Calculated properties

r²SCAN gives a neutral Sb vacancy (site 3 of 7) in In4Ga4PSb7 (Pm) (32-atom cell) a calculated gap between the highest occupied and lowest unoccupied levels of 0.000 eV.